Simulation summary

When C14 Laves phase TaCo2 is calculated with r²SCAN, the net magnetic moment is 1.06 μB/atom.
When rhombohedral Ca3V2O8 (tricalcium divanadate) in R-3m is calculated with r2SCAN+U, the density is 3.22 g/cm³ and the energy above competing phases is 37 meV/atom. Experiment gives Ca3V2O8 (II, trigonal, R3c) a density of 3.177 g/cm³ (X-ray).